Simulation summary

When orthorhombic NiP2 (Pnnm) is calculated with DFT-r2SCAN (remark: without LO-TO splitting), the top zone-centre optical mode is 476 1/cm. When rhombohedral CeOHI (R-3m) is calculated with r2SCAN+D3(BJ) (remark: without LO-TO splitting), the top zone-centre optical mode is 1103 1/cm. We ran DFT-r2SCAN on orthorhombic Ga2AlBP4 (Amm2) (remark: without LO-TO splitting) and found that its top zone-centre optical mode is 611 1/cm. We ran DFT-r2SCAN on trigonal MgBe2P2 (P-3m1) (constrained to the MgBe2As2 lattice) (remark: without LO-TO splitting) and found that its top zone-centre optical mode is 484 1/cm. When monoclinic MgP4 (P21/c) is calculated with DFT-r2SCAN (remark: without LO-TO splitting), the top zone-centre optical mode is 491 1/cm. We ran PET-MAD-S 1.6 (machine-learned potential) on hexagonal MgAgZn (P-6m2) (remark: without LO-TO splitting) and found that its top zone-centre optical mode is 202 1/cm. We ran DFT-r2SCAN on orthorhombic NiCuAl (Cmcm) ((010) biaxial strain, ε = +2.4%) (remark: without LO-TO splitting) and found that its top zone-centre optical mode is 346 1/cm. When AuZrAsO5 (C2/c) is calculated with DFT-r2SCAN (remark: without LO-TO splitting), the top zone-centre optical mode is 915 1/cm. We ran DFT-HSE06 on cubic Rb2ZnF6 (Fm-3m) (remark: doubtful: the run may have ended in a false, metastable or unconverged electronic or spin state; without LO-TO splitting) and found that its top zone-centre optical mode is 485 1/cm. We ran PET-MAD-S 1.6 (machine-learned potential) on monoclinic InGa3As3N (Pm) (+1.2% [001] uniaxial strain) (remark: without LO-TO splitting) and found that its top zone-centre optical mode is 537 1/cm. When tetragonal NbCoPdSi2 (I-4m2) is calculated with HSE12 (remark: doubtful; without LO-TO splitting), the top zone-centre optical mode is 560 1/cm. We ran DFT-r2SCAN on monoclinic Na2Ti2O5 (C2/m) (remark: without LO-TO splitting) and found that its top zone-centre optical mode is 913 1/cm. When rhombohedral BaNiCu2 (R-3m) is calculated with SevenNet-0 (machine-learned potential) (remark: without LO-TO splitting), the top zone-centre optical mode is 227 1/cm. When Ti2GaC (R3m) is calculated with DFT-r2SCAN (remark: without LO-TO splitting), the top zone-centre optical mode is 652 1/cm. When InTe (Fm-3m) (-2% uniaxial strain along [111]) is calculated with HISS (remark: without LO-TO splitting), the top zone-centre optical mode is 79 1/cm. We ran MACE-MPA-0 (machine-learned potential) on cubic HfV4W (F-43m) (remark: without LO-TO splitting) and found that its top zone-centre optical mode is 271 1/cm. We ran LDA+U on cubic Cd6TiO8 (Fm-3m) (remark: without LO-TO splitting) and found that its top zone-centre optical mode is 582 1/cm. When tetragonal Cs2POF5 (I4mm) is calculated with SevenNet-l3i5 (machine-learned potential) (remark: without LO-TO splitting), the top zone-centre optical mode is 1010 1/cm. We ran PET-MAD-S 1.6 (machine-learned potential) on Ti4RuPd (P4/mmm) (remark: without LO-TO splitting) and found that its top zone-centre optical mode is 317 1/cm. When Cd2Zn2TeS3 (Cm) is calculated with SevenNet-0 (machine-learned potential) (remark: without LO-TO splitting), the top zone-centre optical mode is 255 1/cm. We ran DFT-PBEsol on rhombohedral V3W2 (R-3m) (remark: without LO-TO splitting) and found that its top zone-centre optical mode is 282 1/cm. When LiZrRhPb (F-43m) is calculated with PET-MAD-S 1.6 (machine-learned potential) (remark: without LO-TO splitting), the top zone-centre optical mode is 342 1/cm. When tetragonal TiNbZn2 (P4/mmm) (+2% [100] uniaxial strain) is calculated with DFT-r2SCAN (remark: without LO-TO splitting), the top zone-centre optical mode is 293 1/cm. When trigonal PdIn2SnBi (P3m1) is calculated with DFT-PBEsol (remark: without LO-TO splitting), the top zone-centre optical mode is 164 1/cm.